compound; space group; functional; remark; energy relative to the composition-weighted average of BaIrPtO6 and BaIrPtS6 in their P312 forms [meV atom⁻¹]
monoclinic BaIrPtS2O4; C2; OFR2; doubtful: it includes the strain energy of another functional's geometry; 31.63
triclinic BaIrPtS5O; P1; r2SCAN; doubtful: the cell and its end members may not have kept one structure; -37.92